Simulation summary

Formula; Space group; System; Method; E_vac − EF [eV]
Zr₈N₅; P-4m2; (001) facet, top layer Zr, then ZrN; DFT-r2SCAN; 3.2
VW2Mo5; I4/mmm; (110) surface, ending in VMo3 over W2Mo2; DFT-r2SCAN; 4.5
Pd₅ScS; P4/mmm; (101) facet, top layer Pd, then Pd and ScS; DFT-r2SCAN; 4.3
orthorhombic perovskite OsSrO₃; -; (100) facet, top layer 2 O, then Sr; DFT-r2SCAN; 4.7